Computed values

Compound, Space group, System, Functional, Remark, Surface energy γ [J m⁻²]
trigonal Ga6 N5(0001) surface, "P3m1, #156", -, r2SCAN meta-GGA, -, 0.98
hexagonal Al9 Co2 Yb1(20-21) surface, "P6/mmm, #191", without spin polarization, r2SCAN meta-GGA, -, 1.34
cubic Rb2 S3 Sn2(100) surface, "I2_13, #199", -, r2SCAN+rVV10, perhaps lowered by a distortion, 0.40
monoclinic Ba2 Mg1 O3(001) surface, "C2/c, #15", -, r2SCAN meta-GGA, -, 0.78
La2MgO4, P42/ncm, (100) surface, r2SCAN meta-GGA, -, 1.14
monoclinic F2 O1 S1(011) surface, "P2_1, #4", -, r2SCAN+rVV10, may be polar, 0.23
orthorhombic ordered ZnTe0.75S0.25(010) surface, "Pmn2_1, #31", -, r2SCAN meta-GGA, -, 0.30
Sc4SiB4S, P-6m2, (11-22) surface, r2SCAN meta-GGA, -, 1.66
orthorhombic P1 Pd1 S1(100) surface, "Pbcn, #60", -, r2SCAN+rVV10, -, 0.24
rhombohedral B7 P7 Si2(01-12) surface, "R3m, #160", -, r2SCAN meta-GGA, may be polar, 1.84
rhombohedral Mo6 O12 Pb1(21-31) surface, "R-3, #148", -, r2SCAN meta-GGA, perhaps lowered by a distortion, 0.62
triclinic Al1 O16 Sc3 Ta4(100) surface, "P-1, #2", -, r2SCAN meta-GGA, -, 1.13